crystal  space group  case  functional  result
VMoN  P31m  on the lattice of TiMoN  vdW-DF-C09  DOS near EF (about ±0.2 eV) 0.842 states/eV per atom
Sn3PdY2  Cm, #8  -  r2SCAN  DOS near EF (about ±0.2 eV) 0.558 states/eV per atom; isotropically averaged Drude plasma energy 3.025 eV; product of resistivity and electron mean free path, averaged over directions 21.67 10⁻¹⁶ Ω m²
MoZr4  I4/m, #87  fixed Ti4Mo cell  HSE06  DOS near EF (about ±0.2 eV) 0.830 states/eV per atom
V2Pt3Zn  P4/mmm  -  PBEsol+SOC  DOS near EF (about ±0.2 eV) 0.619 states/eV per atom